Compound	Symmetry	Theory	per-atom electron population of the occupied N(2p) states	Nitrogen 2p band centre (filled states only, Fermi level at zero) [eV]
orthorhombic NaCrPu2N4	Cmcm, no. 63	DFT (r2SCAN)	3.9	-3.68